| crystal | space group | theory | energy of formation [eV/atom] |
|---|---|---|---|
| Ca4YSe5 | I4/mmm | r2SCAN | -2.26 |